DFT results

Calculations on 4H-SiC (space group P63mc) (started as P63mc (form 2)) with LDA (remark: doubtful: it includes the strain energy of another functional's geometry) yield a total-energy difference E − E_P3m1 of -0.35 meV/atom.